Calculated properties

rev-vdW-DF2 run on CaPt3P (Pm) finished: D(E) averaged from about 0.4 eV below to about 0.4 eV above EF = 0.449 states/eV per atom
HSE06 run on ordered Mg0.5Zn0.5Se (Pmc21), (010) surface, 21.3 Å film finished: γ_surf = 0.4 J/m^2
r2SCAN run on Ba3HfTi2O9 (Amm2), N substituting for O (next to 2 Ti), 11.1% N finished: cell spin magnetic moment = 1 Bohr magnetons
HSE06 run on BaTi2Nb2O6 (Cmmm) finished: calculated energy gap between occupied and unoccupied states = 0.037 eV
PET-OMat-S (machine-learned potential) run on Zr3Ti2C4N (Imm2) finished: ΔHf = -1.0 eV per atom
r2SCAN run on Pt7Ag5 (Pmm2), Au replacing Pt (site 1 of 5), 1 in 21 finished: ΔE_sub = 0.0 eV
r2SCAN run on Sr6SiSn2 (P31m), neutral Sn vacancy, 27-atom cell finished: cell spin magnetic moment = 2 Bohr magnetons, highest spin magnetic moment among all atomic sites = 0.080 Bohr magnetons
HSE06 run on Ru2AlSi (P4/mmm), Fe substituting for Ru, 1 in 16 finished: D(E) averaged from about 0.4 eV below to about 0.4 eV above EF = 0.275 states/eV per atom
PET-OMat-S (machine-learned potential) run on TiIrP (P-62m) (remark: without LO-TO splitting) finished: highest Γ-point phonon frequency = 419 1/cm
HISS run on MnTiF6 (Fm-3m) finished: magnetic moment per atom = 0.6 Bohr magnetons per atom
SCAN+rVV10 run on Sc3GeN2 (P63/mmc) finished: D(E) averaged from about 0.4 eV below to about 0.4 eV above EF = 0.216 states/eV per atom
HSE06 run on ordered TlBr0.8I0.2 (C2/m), (100) surface, 13.5 Å film finished: calculated energy gap = 3.2 eV
r2SCAN run on Ni7LiCu4 (Pmm2) finished: magnetic moment per atom = 0.3 Bohr magnetons per atom
HSE06 run on W2RuSe4 (P-1) finished: mean atomic volume = 22 Å^3/atom
PBEsol+D3(BJ) run on bismuth orthoborate (P21/c), (001) surface, 7.9 Å film finished: electron affinity = 2.5 eV
r2SCAN+rVV10 run on WMoSTe3 (P21/m), ultrathin sheet, 1 layer finished: spectral absorptance of the suspended film at a wavelength of 589 nm = 10.33 %, spectral absorptance of the suspended film at a wavelength of 193 nm = 9.719 %